Calculated properties

At the r2SCAN meta-GGA level, the In3 Ni1 Pd1(11-20) surface (space group P3m1) (film thickness 8.9 Å) shows an electron work function of 4.40 eV. According to GGA-PBE, alpha-CaH₂ has a calculated direct gap E_g,dir of 3.732 eV. At the r2SCAN meta-GGA level, In substituting for Pb in alpha-PbF2 (space group Pnma) (1 in 8) shows a total spin moment m_s of the cell of 1 Bohr magnetons and a maximum local spin moment of 0.476 Bohr magnetons. At the GGA-PBE level, the C3 Nb1 Ta2(10-10) surface (space group P-3m1) (film thickness 10.8 Å) shows an electron work function of 4.28 eV. At the GGA-PBEsol level, the Co1 In2 Ni1(110) surface (space group P4/mmm) (film thickness 6.6 Å) shows a surface formation energy of 1.22 J m-2. At the r2SCAN+D3(BJ) level, Sb6 Se2 Te7 (space group C2/m) shows a lattice parameter along the a axis of 7.305 angstrom, a unit cell dimension b of 12.69 angstrom and a unit-cell edge length c of 10.48 angstrom. According to GGA-PBEsol, the ZrGa2-type TiAl₂(010) surface (film thickness 12.1 Å) has a density of electronic states g(E) within roughly 0.2 eV on either side of the Fermi level of 0.482 states/eV per atom. According to GGA-PBEsol, Al1 Ga1 In2 N6 Sc2 (space group Cm) has an average volume per atom of 13.4 Å3/atom. At the GGA-PBE level, neutral H in an interstitial position in C1 N1 Ti1 V1 (space group R3m) (28-atom host supercell) shows a largest atomic shift in the host crystal of 0.195 angstrom. At the DFT-LDA level, the Hf1 N3 Nb1 Zr1(010) surface (space group Imm2) (film thickness 6.7 Å) shows an electron work function of 2.58 eV. According to GFN1-xTB (tight binding), the neutral Ti vacancy in Pt3 Se10 Ti2 (space group P-3m1) (45-atom host supercell) has a density of electronic states g(E) within roughly 0.4 eV on either side of the Fermi level of 0.682 states/eV per atom. At the DFT-LDA level, Cu substituting for Ru (site 1 of 3) in Ru3Ir5 (space group Amm2) (16.7% Cu) shows a density of electronic states g(E) within roughly 0.4 eV on either side of the Fermi level of 0.976 states/eV per atom. At the GGA-PBEsol level, a N-on-O substitution in antifluorite K₂O (space group Fm-3m) (1/8 substitution) shows a calculated maximum bandgap in the neighbourhood of the Fermi energy of 1.052 eV and a calculated occupied-unoccupied gap of 0.000 eV. According to revPBE, Fe2 Pd1 Pt1 (space group Pmmm) (remark: doubtful: it includes the strain energy of another functional's geometry) has a heat of formation of -0.14 eV/atom. In experiments on InP (F-43m), the formation enthalpy is -88.7 kJ/mol, or -0.46 eV/atom (298 K). At the PBEsol+D3(BJ) level, WZ InP (remark: doubtful: it includes the strain energy of another functional's geometry) shows a heat of formation of -0.13 eV/atom. As measured, RuSbTe (P21/c) has a density of 8.87 g/cm³ (arsenopyrite type, 298 K, X-ray density). At the GGA-PBEsol level, arsenopyrite-type RuSbTe (space group P21/c) shows a lattice parameter along the a axis of 6.600 angstrom, a unit cell dimension b of 6.514 angstrom, a unit-cell edge length c of 6.662 angstrom, a crystallographic density D_x of 8.923 g/cm^3, a mean NN distance of 2.603 angstrom and a conventional unit cell angle β of 114.4 deg.